Simulation summary

crystal & space group & theory & colour CIELAB (L*) & colour CIELAB (a*) & colour CIELAB (b*) & colour CIELAB (C*) \\
\hline
BaCaCuSi3 & Fmmm & r2SCAN & 69 & -4 & -2 & 5 \\
WRu3 & Pmm2 & r2SCAN & 84 & -1 & 0.00 & 1 \\
orthorhombic Pt$_{3}$InSb$_{2}$ & No. 63 & r2SCAN & 82 & -2 & 4 & 5 \\
Rh2ZrAl & Fm-3m & r2SCAN & 66 & 14 & -8 & 16 \\
Mn2TiAl & P4/mmm & r2SCAN & 75 & 1 & -4 & 4 \\
Pt2Ag2Au3 & C2/m & r2SCAN & 82 & 2 & 5 & 5 \\
Ba2Au4AlSi3 & P-4m2 & r2SCAN & 76 & 2 & 1 & 2 \\
rhombohedral Y$_{8}$Ge$_{3}$TeSe$_{4}$ & No. 166 & r2SCAN+rVV10 & 65 & 1 & 2 & 3 \\
rhombohedral Ca$_{2}$Ni$_{3}$Rh & No. 166 & r2SCAN & 80 & 1 & 6 & 6 \\
monoclinic ordered Y$_{2}$BiTe$_{0.5}$Se$_{0.5}$ & No. 10 & r2SCAN+rVV10 & 63 & 1 & -6 & 6 \\
Eu3BeO5 & Pnma & r2SCAN & 44 & 0.00 & 0.00 & 0.00 \\
hexagonal YRh$_{2}$Si & No. 194 & r2SCAN & 81 & 0.00 & 4 & 4 \\
Ba2Mg3Cd & P63/mmc & r2SCAN & 82 & 4 & 2 & 4 \\
Ca2RhAu & P4/mmm & r2SCAN & 83 & -1 & 7 & 7 \\
tetragonal TaW$_{4}$Ir$_{5}$ & No. 123 & r2SCAN & 80 & -1 & -1 & 2 \\
tetragonal silver antimony diselenide & No. 141 & r2SCAN & 81 & 2 & -2 & 2 \\